[r2SCAN] Ga4AsN3 in P-43m, cubic: energy of mixing from GaN and GaAs in the F-43m structure = 308.5 meV/atom